Simulation summary

DFT-r2SCAN run on tetragonal tantalum trialuminide (TaAl3) (space group I4/mmm, No. 139), D022 lattice held at a constant hydrostatic pressure of 4 GPa and strained in tension along [001], other stresses relaxed, stress and strain counted from the state at pressure (remark: past the first instability in r2SCAN) finished: d(Ta–Al) of the most stretched bond at tensile strain ε = 17.5% = 3.099 Å, d(Ta–Al) of the most stretched bond at tensile strain ε = 20% = 3.140 Å, d(Ta–Al) of the most stretched bond at tensile strain ε = 22.5% = 3.181 Å, d(Ta–Al) of the most stretched bond at tensile strain ε = 25% = 3.222 Å, d(Ta–Al) of the most stretched bond at tensile strain ε = 27.5% = 3.264 Å, d(Ta–Al) of the most stretched bond at tensile strain ε = 30% = 3.306 Å